Simulation summary

Rh(111) + 4.0 O/nm² (adsorbed on the bare surface), reaction 1/2 O2(g) → O(surface), simulation cell with a 0.75 nm² cross-section parallel to the surface by RPBE//r2SCAN+rVV10 (remark: r2SCAN+rVV10 missed its lab check; r2SCAN+rVV10's magnetism here may be an artefact) => ΔE<sub>r</sub> averaged over coverage from 0 to this value -1.71 eV, avg. reaction energy, initial coverage 1.3 nm⁻², final coverage as stated -1.69 eV
initially bare α-Al2O3(1-102), after replacing 1.6 O per nm² by S, reaction O(surface) + 1/2 S2(g) → S(surface) + 1/2 O2(g), simulation cell with a 1.22 nm² cross-section parallel to the surface by rev-vdW-DF2//r2SCAN+rVV10 (remark: not checked against measurements) => ΔE<sub>r</sub> averaged over coverage from 0 to this value 2.28 eV
reconstructed, fluorinated β-Ga<sub>2</sub>O<sub>3</sub>(010) surface with both terminal and bridging F, in which 2.2 O per nm² have each been replaced by 2 F, reaction O(surface) + F2(g) → 2 F(surface) + 1/2 O2(g), simulation cell with a 1.37 nm² cross-section parallel to the surface by RPBE//r2SCAN+rVV10 (remark: not checked against measurements; a rebuilt layer, which a real surface needn't reach) => ΔE<sub>r</sub> averaged over coverage from 0 to this value -3.94 eV
initially clean ZrN(100) after adsorption of 7.2 Cl atoms per nm², reaction Cl(g) → Cl(surface), simulation cell with a 0.84 nm² cross-section parallel to the surface by r2SCAN+rVV10 (remark: not checked against measurements) => ΔE<sub>r</sub> averaged over coverage from 0 to this value -4.40 eV
initially bare W(100), after adsorbing 10.0 F per nm², reaction 1/2 F2(g) → F(surface), 0.80 nm² cell by RPBE//r2SCAN+rVV10 (remark: r2SCAN+rVV10 missed its lab check; r2SCAN+rVV10's magnetism here may be an artefact) => ΔE<sub>r</sub> averaged over coverage from 0 to this value -4.27 eV, avg. reaction energy, initial coverage 7.5 nm⁻², final coverage as stated -4.12 eV
Mo(211) + 8.3 Br/nm² (adsorbed on the bare surface), reaction Br(g) → Br(surface), simulation cell with a 0.97 nm² cross-section parallel to the surface by rev-vdW-DF2//r2SCAN+rVV10 (remark: r2SCAN+rVV10 missed its lab check; r2SCAN+rVV10's magnetism here may be an artefact) => ΔE<sub>r</sub> averaged over coverage from 0 to this value -3.89 eV
β-Si3N4(0001) with 6.0 OH and 6.0 NH per nm², after replacing 6.0 OH per nm² by Br, reaction OH(surface) + HBr(g) → Br(surface) + H2O(g), 1.50 nm² cell by RPBE//r2SCAN+rVV10 (remark: not checked against measurements; the starting surface has a lower form) => ΔE<sub>r</sub> averaged over coverage from 0 to this value 0.37 eV, avg. reaction energy, initial coverage 4.0 nm⁻², final coverage as stated 0.39 eV
23.6 F per nm² adsorbed on Ir(111) bearing a (2×2) quarter-monolayer of O in fcc hollows, reaction HF(g) → F(surface) + 1/2 H2(g), simulation cell with a 1.02 nm² cross-section parallel to the surface by RPBE//r2SCAN+rVV10 (remark: r2SCAN+rVV10 missed its lab check; a rebuilt layer, which a real surface needn't reach) => ΔE<sub>r</sub> averaged over coverage from 0 to this value 1.04 eV
C54-type TiSi<sub>2</sub>(001), clean and reconstructed, after N adsorption at 5.1 nm⁻², reaction N(g) → N(surface), simulation cell with a 1.57 nm² cross-section parallel to the surface by r2SCAN+rVV10 (remark: not checked against measurements; a rebuilt layer, which a real surface needn't reach) => ΔE<sub>r</sub> averaged over coverage from 0 to this value -6.49 eV
initially bare Nb(110), after adsorbing 4.3 N per nm², reaction 1/2 N2(g) → N(surface), 0.92 nm² cell by RPBE//r2SCAN+rVV10 (remark: r2SCAN+rVV10 missed its lab check) => ΔE<sub>r</sub> averaged over coverage from 0 to this value -2.21 eV, avg. reaction energy, initial coverage 3.3 nm⁻², final coverage as stated -2.08 eV
hydroxylated monoclinic ZrO<sub>2</sub>(001) with 7.5 μ-OH per nm², after adsorbing 1.9 HF/nm², reaction HF(g) → HF(surface, split or whole), simulation cell with a 1.07 nm² cross-section parallel to the surface by RPA@PBEsol//r2SCAN+rVV10 (remark: not checked against measurements) => ΔE<sub>r</sub> averaged over coverage from 0 to this value -1.39 eV
GaN(10-10) with one OH on each top Ga and one H on each top N, after 1.0 OH per nm² are replaced by Br, reaction OH(surface) + HBr(g) → Br(surface) + H2O(g), simulation cell with a 0.99 nm² cross-section parallel to the surface by RPBE//r2SCAN+rVV10 (remark: not checked against measurements) => ΔE<sub>r</sub> averaged over coverage from 0 to this value -0.53 eV
diamond(100)-(2×1), with one H on each dimer atom, after replacing 4.0 H per nm² by Br, reaction H(surface) + HBr(g) → Br(surface) + H2(g), 1.01 nm² cell by RPBE//r2SCAN+rVV10 (remark: r2SCAN+rVV10 missed its lab check on metals) => ΔE<sub>r</sub> averaged over coverage from 0 to this value 0.98 eV, avg. reaction energy, initial coverage 1.0 nm⁻², final coverage as stated 1.00 eV
4H-SiC(000-1) with one H on each top C atom, after adsorbing 2.0 O per nm², reaction O(g) → O(surface), simulation cell with a 0.98 nm² cross-section parallel to the surface by r2SCAN+rVV10 (remark: this method missed its lab check on metals; a rebuilt layer, which a real surface needn't reach; on the hexagonally stacked one of this polytype's two terraces) => ΔE<sub>r</sub> averaged over coverage from 0 to this value -4.95 eV
initially clean NiSi(010) (Pnma setting, b the shortest axis) after adsorption of 10.6 S/nm², reaction 1/2 S2(g) → S(surface), simulation cell with a 1.13 nm² cross-section parallel to the surface by rev-vdW-DF2//r2SCAN+rVV10 (remark: not checked against measurements; a rebuilt layer, which a real surface needn't reach; the starting surface has a lower form) => ΔE<sub>r</sub> averaged over coverage from 0 to this value -1.94 eV, avg. reaction energy, initial coverage 7.1 nm⁻², final coverage as stated -1.10 eV
bixbyite-structure Y<sub>2</sub>O<sub>3</sub>(111) slab, originally clean, partially S-exchanged (1.5 O per nm² replaced), reaction O(surface) + H2S(g) → S(surface) + H2O(g), simulation cell with a 1.94 nm² cross-section parallel to the surface by RPA@PBEsol//r2SCAN+rVV10 (remark: not checked against measurements) => ΔE<sub>r</sub> averaged over coverage from 0 to this value -0.21 eV
bare buckled-dimer Ge(100), p(2×2) cell, following iodine adsorption to 3.1 × 10¹⁴ cm⁻², reaction I(g) → I(surface), simulation cell with a 1.28 nm² cross-section parallel to the surface by HSE06//r2SCAN+rVV10 (remark: r2SCAN+rVV10 missed its lab check on metals) => ΔE<sub>r</sub> averaged over coverage from 0 to this value -2.50 eV
initially clean GaAs(110) after adsorption of 22.2 F atoms per nm², reaction 1/2 F2(g) → F(surface), simulation cell with a 1.35 nm² cross-section parallel to the surface by RPBE//r2SCAN+rVV10 (remark: r2SCAN+rVV10 missed its lab check on metals; a rebuilt layer, which a real surface needn't reach) => ΔE<sub>r</sub> averaged over coverage from 0 to this value -2.92 eV, avg. reaction energy, initial coverage 17.7 nm⁻², final coverage as stated -2.73 eV
hydroxylated (0001) face of hexagonal-phase La<sub>2</sub>O<sub>3</sub> in a rearranged configuration with OH, after exchanging 2.5 OH per square nanometer for bromine, reaction OH(surface) + HBr(g) → Br(surface) + H2O(g), simulation cell with a 1.20 nm² cross-section parallel to the surface by HSE06//r2SCAN+rVV10 (remark: not checked against measurements; a rebuilt layer, which a real surface needn't reach) => avg. reaction energy, initial coverage 0.8 nm⁻², final coverage as stated -1.13 eV
CoSi<sub>2</sub>(111) with Si–Co–Si trilayer termination and 0.9 S atoms nm⁻² adsorbed on the initially clean surface, reaction S(g) → S(surface), simulation cell with a 1.10 nm² cross-section parallel to the surface by RPBE//r2SCAN+rVV10 (remark: not checked against measurements) => ΔE<sub>r</sub> averaged over coverage from 0 to this value -3.83 eV
Au(100) + 5.9 I/nm² (adsorbed on the bare surface), reaction I(g) → I(surface), simulation cell with a 1.34 nm² cross-section parallel to the surface by RPBE//r2SCAN+rVV10 (remark: r2SCAN+rVV10 missed its lab check) => ΔE<sub>r</sub> averaged over coverage from 0 to this value -1.55 eV
initially bare tetragonal SrTiO3(001), SrO-ended, after replacing 0.8 O per nm² by S, reaction O(surface) + 1/2 S2(g) → S(surface) + 1/2 O2(g), 1.21 nm² cell by RPBE//r2SCAN+rVV10 (remark: not checked against measurements) => ΔE<sub>r</sub> averaged over coverage from 0 to this value 0.31 eV
initially clean TiN(100) after adsorption of 11.2 I atoms per nm², reaction I(g) → I(surface), simulation cell with a 0.71 nm² cross-section parallel to the surface by r2SCAN+rVV10 (remark: not checked against measurements; a rebuilt layer, which a real surface needn't reach) => ΔE<sub>r</sub> averaged over coverage from 0 to this value -2.07 eV
F-terminated α-cristobalite SiO<sub>2</sub>(101) surface (4.9 F/nm²) after replacement of 1.8 O atoms per nm² with 2 F each, reaction O(surface) + 2 HF(g) → 2 F(surface) + H2O(g), simulation cell with a 1.63 nm² cross-section parallel to the surface by RPBE//r2SCAN+rVV10 (remark: not checked against measurements) => ΔE<sub>r</sub> averaged over coverage from 0 to this value -0.69 eV, avg. reaction energy, initial coverage 1.2 nm⁻², final coverage as stated -0.73 eV